Si(111), with one H on each top Si atom, after adsorbing 0.9 HCl per nm², removal of one surface atom as SiCl(g), 1.15 nm² cell by r²SCAN+rVV10 (remark: not checked against measurements; a rebuilt layer, which a real surface needn't reach; an upper bound) -> removal energy (at the easiest site found, with any ligands taken from the surface) 6.39 eV
Si0.5Ge0.5(100), with OH on each dimer's Si and H on its Ge, on alternate sides of the row, removal of one surface atom as Si(g), in-plane supercell area: 1.23 nm2 by RPBE//r²SCAN+rVV10 (remark: not checked against measurements; an upper bound; one random arrangement of the alloy) -> removal energy (at the easiest site found, with any ligands taken from the surface) 5.66 eV